Calculated properties

Formula & Space group & System & Functional & Remark & Result \\
\hline
NpCuSbO & P4/nmm & shear strain of +5.4% between the [110] and [001] directions & DFT-PBEsol & - & density of electronic states g(E) within roughly 0.2 eV on either side of the Fermi level 1.522 states/eV per atom; spin polarisation in the vicinity of the Fermi level 87.46 %; largest local magnetic moment (spin contribution) 3.432 μ_B; total energy per atom referenced to zero strain 8.285 meV/atom; tangential stress 2.939 GPa \\
In3Al4As6Sb & Imm2 & - & DFT-PBEsol & - & formation enthalpy -0.3 eV atom⁻¹ \\
Li2AgAsI6 & R-3 & at 6 gigapascals & DFT-r2SCAN & doubtful & average electron effective mass 0.41 m0 \\
RuNi2Ga & P4/mmm & - & DFT-r2SCAN & doubtful & frequency of the lowest Γ-point optical mode (negative values denote imaginary frequencies) 117.0 1/cm \\
Be4FeGe & F-43m & - & DFT-PBEsol & - & formation enthalpy -0.1 eV atom⁻¹ \\
Ba3Hg4Ge2 & C2/m & - & PET-MAD-S 1.6 (machine-learned potential) & without LO-TO splitting & top zone-centre optical mode 149 1/cm \\
TaWS5 & C2/c & at 4.5 GPa & mBEEF & - & density of electronic states g(E) within roughly 0.4 eV on either side of the Fermi level 0.482 states/eV per atom \\
Zr2Pt2GaBi & I-42d & +1% biaxial strain parallel to (110) & DFT-r2SCAN & - & average electron effective mass 0.83 m0 \\
Pd5Zn4Al & P4/mmm & - & PET-OMAD-S (machine-learned potential) & - & frequency of the lowest Γ-point optical mode (negative values denote imaginary frequencies) 61.90 1/cm \\
K2TeI2Br2 & P42/mnm & - & DFT-PBEsol & - & average volume per atom 39 Å³/atom \\
MnPd4Pt & C2/m & - & rVV10 & - & magnetization M 0.0 μ_B/atom \\
Y2MnS4 & Fd-3m & +2% uniaxial strain along [001] & DFT-PBEsol & - & axial stress under uniaxial loading (tensile positive) 1.148 GPa \\